- RhCo3(311) (space group Pm-3m), 4.3 Å thin film: DFT-r2SCAN near-Fermi-level density of states (DOS, window half-width ≈ 0.2 eV) 0.843 states/eV per atom, electron spin polarization in an energy window around E_F -72.53 %, largest atomic spin magnetic moment 2.192 μ_B
- Mg3RuO6 (space group R-3): DFT-r2SCAN near-Fermi-level density of states (DOS, window half-width ≈ 0.4 eV) 0.289 states/eV per atom, electron spin polarization in an energy window around E_F 98.64 %, largest atomic spin magnetic moment 1.403 μ_B
- LaPd4Ge2 (space group P42/mnm): PET-OMat-S (machine-learned potential) formation energy -0.7 eV atom⁻¹
- Ca3VN3(001) (space group Cmcm), 12.5 Å thin film: r2SCAN+D3(BJ) CBM depth below vacuum 2.6 eV
- RbNaMg2P2 (space group P4mm), neutral missing sodium atom, 24-atom host supercell, chemical potentials taken from the elemental phases: r2SCAN+D3(BJ)-ATM formation energy 1.9 eV
- AsTe2(11-20) (space group P-3m1), 14.5 Å thin film: DFT-PBEsol near-Fermi-level density of states (DOS, window half-width ≈ 0.2 eV) 0.544 states/eV per atom
- Pd9AgZn2 (space group P4/mmm), neutral silver antisite on the palladium site (site 2 of 4), 48-atom host supercell, chemical potentials taken from the elemental phases: DFT-PBEsol formation energy 0.2 eV
- SbP5 (space group Cm), neutral missing phosphorus atom (site 2 of 5), simulation box of 60 atoms: TM computed energy separation between the highest filled and lowest empty states 0.000 eV